First-principles data

Formula, System, Method, Remark, "Et − Ev (+2/+1), a-Hf₀.₅Zr₀.₅O₂ [eV]"
V_O with added H near the a-Hf₀.₅Zr₀.₅O₂/a-SiO₂ interface, "d_int = 0.3 Å (in a-Hf₀.₅Zr₀.₅O₂, from interface #1)", TASK, one site in one model; one charge is only metastable; the passivant doesn't stay bonded at the defect; includes a wider rearrangement of the stack; the same calculation in HSE06 missed its lab check, -1.12